DFT results

compound, space group, functional, magnetic moment [μB per atom]
TiMn6Si6, P6/mmm, DFT (r2SCAN), 0.0